First-principles data

Cl substituting for Ni at the Σ3 (111)[1-10] symmetric tilt grain boundary in CsCl-type NiAl, 1.76 solute atoms per nm² by DFT-PBEsol (remark: not checked against measurements) → ΔE$_{seg}$, most stable site, referenced to the like site in bulk NiAl (negative for binding) -1.38 eV